Simulation summary

* clean W(110), reaction [C5H14NSi]* + Ta(NMe2)5 → NMe2* + [C5H14NSi]Ta(NMe2)4* (Ta(NMe2)5 = pentakis(dimethylamido)tantalum) at a full inhibitor layer of (dimethylamino)trimethylsilane (bound by SiMe3(NMe2) → SiC5H14N* + ½ H2; 2.0 per nm²), supercell area 1.48 nm², p_gas = 10 Pa: transition-state theory on r²SCAN+rVV10 (remark: not checked against measurements; from a constrained structure, not a true saddle; the final products' energy is unknown; with estimated vibrations) log₁₀ of the net reaction rate per surface site (s⁻¹) at 150 °C, side reactions ignored -52.5, log₁₀ of the net reaction rate per surface site (s⁻¹) at 250 °C, side reactions ignored -43.7, log₁₀ of the net reaction rate per surface site (s⁻¹) at 350 °C, side reactions ignored -37.7